Crystal	Case	Theory	Remark	Segregation energy from substitutional solution in the CuAl₂ bulk (negative when the solute is bound) [eV]
substitutional Zn on Cu sites at the (112)[1-10] symmetric tilt grain boundary of θ-phase CuAl₂	substituting for Cu 0.2 Å from the boundary plane, one solute atom per 0.83 nm²	r2SCAN meta-GGA	not checked against measurements	0.08